orthorhombic Y2PdAuAl4 [Amm2] was studied in r2SCAN, where its volume equals 19 Å³/atom.
A neutral C-site vacancy (V_C) (site 5 of 5) in rhombohedral HfTi3CrC5 [R3m] (40-atom host supercell) was studied in r2SCAN (remark: doubtful: the cells may be in different spin or electronic states, so their differences needn't come from the stated change), where its density of states within about 0.4 eV of the Fermi level equals 0.287 states/eV per atom, its spin polarisation near the Fermi level equals 32.12 %, its net spin moment of the cell equals 7.228 μB and its largest spin moment on one atom equals 1.930 μB.
Within r2SCAN, trigonal PbMn2Cl6 (10-11) [P-31m] (12.4 Å thick) is found to have a largest spin moment on one atom of 4.542 μB.
A neutral C vacancy (site 1 of 2) in Ta5C2N3 [Cm] (30-atom cell, from the pure elements) was studied in HSE06 (remark: doubtful: it includes the strain energy of another functional's geometry), where its defect formation energy equals 1.9 eV.
monoclinic RbKGa2H2 [Cm] was studied in PBEsol, where its energy of mixing from KGaH and RbGaH in the R-3m structure equals 2.095 meV/atom.
orthorhombic YWN2 (001) [Pnma] (10.4 Å thick) was studied in rev-vdW-DF2, where its calculated band gap equals 0.0 eV.
Within PBEsol, Al5PSb4 [R3m] (remark: doubtful: the gap is so narrow that the bands may be inverted) is found to have a mean electron mass of 0.14 m_e.
Within r2SCAN, tetragonal Pt3PdNi4 (110) [P4mm] (3.8 Å thick) (remark: doubtful) is found to have a work function of 5.2 eV.
Within SCAN+rVV10, orthorhombic SrAg3Al2 [Cmcm] is found to have a density of states within about 0.4 eV of the Fermi level of 0.367 states/eV per atom.
A sheet of monoclinic Hf3TiSe8 [P2/m] (thickness 1 layer) was studied in HSE06+D3, where its calculated smallest direct gap equals 0.860 eV.
M'-type gadolinium tantalate was studied in DD-r2SCANH (remark: doubtful: the step to a band edge, which was taken from another method's bands, may not hold here), where its calculated widest gap near the Fermi level equals 6.319 eV and its calculated gap between filled and empty levels equals 6.319 eV.
EuCoGe3 [I4mm] was studied in HSE06, where its net moment equals 1.3 μB/atom.
Within revTPSS, tetragonal KAuTe2 (100) [P4/mbm] (4.0 Å thick) is found to have an ionization energy of 5.0 eV.
Within r2SCAN, substitutional Br on the Cl site (Br_Cl) in PbFCl-type calcium hydride chloride [P4/nmm] (on 1 of 16 sublattice sites) is found to have a substitution energy of 0.6 eV.
Within LDA, orthorhombic lead chloride (110) (7.2 Å thick) is found to have an ionization energy of 6.8 eV.
Ga8Al4As2BiSb9 [Pm] (close pair) was studied in r2SCAN, where its shortest distance between the two Bi atoms equals 4.306 Å.
Within HSE06, hexagonal TiPdIn (10-10) [P63/mmc] (8.0 Å thick) (remark: doubtful) is found to have a density of states within about 0.2 eV of the Fermi level of 0.766 states/eV per atom.
Within r2SCAN, As substituting for Se (site 3 of 3) in Mg3Zn5S5Se3 [Pm] (1 in 6) is found to have a lattice constant a of 6.847 Å, a lattice constant b of 3.934 Å, a lattice constant c of 13.02 Å, a mean distance from the doped site to its 4 nearest neighbours of 2.451 Å and a change in volume per atom of -0.041 %.
Within r2SCAN, neutral antisite Te on the Hg sublattice (Te_Hg) in rhombohedral Hg2NiTeO6 [R-3] (40-atom host supercell) (remark: not the ground state) is found to have a net spin moment of the cell of 8 μB and a largest spin moment on one atom of 1.694 μB.
Within AM05, Pb3Zr2SnO9 [Cm] (remark: doubtful) is found to have a hole mass (harmonic mean over directions) of 1.021 m_e.
Within r2SCAN+SOC, In substituting for Al in Ca2GaAl [Cmcm] (1 in 8) (remark: doubtful: it includes the strain energy of another functional's geometry) is found to have a substitution energy of -0.3 eV.
A neutral Ta-on-Ti antisite in TiTaNb2C3 [R3m] (28-atom cell) was studied in r2SCAN+D3(BJ), where its density of states within about 0.4 eV of the Fermi level equals 0.421 states/eV per atom.
A neutral vanadium-site vacancy (v_V) in rhombohedral Hf2V3Rh [R-3m] (24-site supercell, all Δμ = 0 relative to the elemental phases) was studied in r2SCAN-L (remark: doubtful: it includes the strain energy of another functional's geometry), where its defect formation energy equals 2.8 eV.
The (101) surface of YCuBi2 [P4/nmm] (8.1 Å film) was studied in r2SCAN+SOC, where its work function equals 4.0 eV.